compound, symmetry, method, result
BaAlF5, P212121, r²SCAN, εs 8.3
Cu3AsS4, I-42m, r²SCAN, one-dimensional r.m.s. amplitude of vibration of copper atoms at 298 K 0.119 Å; one-dimensional r.m.s. amplitude of vibration of arsenic atoms at 298 K 0.083 Å; one-dimensional r.m.s. amplitude of vibration of sulfur atoms at 298 K 0.094 Å